PBE+D3(BJ) gives Ti2CO2 [I-4m2] a volume per atom of 12.6 Å³ per atom.
SevenNet-0 (machine-learned potential) predicts that the neutral Ta vacancy (V_{Ta}) in TaSSe [P6_3mc] (pure-element reservoirs, 24-atom supercell) (remark: doubtful: it includes the strain energy of another functional's geometry) has a defect formation enthalpy ΔHf of 3.58 eV.
HSE06@PBE gives Ca2PbSnO6 [C2/m] a computed Eg of 2.02 eV.
DFT-PBE gives the (11-20) surface plane of Mg2HgZn2Te5 [R3m] (film 9.0 angstroms in thickness) a mean nearest-neighbour (NN) spacing of 2.702 angstrom, a height difference between the highest and lowest nuclei in the film of 7.748 angstrom and a minimum interatomic distance of 2.614 angstrom.
DFT-PBEsol predicts that WMo3 [P4/mmm] has a ΔEf of -0.01 eV per atom.
SCAN predicts that the neutral Sn vacancy (V_{Sn}) (next to 5 S and 1 Se) in a sheet of TiSn3S7Se (pure-element reservoirs, 36-atom supercell) (remark: doubtful: it includes the strain energy of another functional's geometry) has a defect formation enthalpy ΔHf of 3.36 eV.
DFT-PBEsol predicts that NaLi7F8 [Fm-3m] has a mixing energy relative to LiF and NaF in the Fm-3m structure of 31.53 meV per atom.
PBE0@PBE predicts that the (11-20) surface plane of CdZnTe2 [P3m1] (film 13.3 angstroms in thickness) has a computed Eg^dir of 2.856 eV.